Calculated properties

YTiSbO6 (space group P-31c), at 600 K by r2SCAN => cubic force at classical thermal amplitudes (% of harmonic) 20, percent 4-phonon contribution to τ⁻¹ of heat-carrying phonons 7, percentage contribution of tunneling to thermal conductivity 15
titanium tin niobium oxide TiSnNbO6 (space group P-31c) by r2SCAN+U => rms displacement of Ti along c at 298 K 0.076 angstrom, root-mean-square displacement of titanium perpendicular to the c axis at 298 K 0.064 angstrom, rms displacement of Sn along c at 298 K 0.059 angstrom, root-mean-square displacement of tin perpendicular to the c axis at 298 K 0.062 angstrom, rms displacement of Nb along c at 298 K 0.071 angstrom, root-mean-square displacement of niobium perpendicular to the c axis at 298 K 0.059 angstrom
orthorhombic praseodymium chromite by r2SCAN+U => 1D u_rms(Pr) at 0 K 0.032 angstrom, 1D u_rms(Cr) at 0 K 0.034 angstrom, 1D u_rms(O) at 0 K 0.054 angstrom
PbO (space group Pnma), holes by r2SCAN+SOC => maximum S²σ/τ at room temperature for abs(S) ≥ 100 μV/K 6.3 ×10¹⁰ W/(m K² s)